Calculated properties

We ran r2SCAN meta-GGA on Ge<sub>5</sub>Si<sub>3</sub> (#156) and found that its formation energy per atom is 0.02 eV atom⁻¹.

We ran DFT (PBE) on Zr<sub>2</sub>Cd (#139) and found that its formation energy per atom is -0.12 eV atom⁻¹.

When Hf<sub>2</sub>SrBaO<sub>6</sub> (P4/mmm) is calculated with MACE-MPA-0+D3(BJ) (machine-learned potential), the formation energy per atom is -3.62 eV atom⁻¹.

We ran DFT-LDA on Nb<sub>2</sub>O<sub>5</sub> (#10) (remark: doubtful: it includes the strain energy of another functional's geometry) and found that its formation energy per atom is -3.02 eV atom⁻¹. In the lab, Nb2O5 (P2/m) shows a formation enthalpy of -1899.5 kJ/mol (α, 298 K).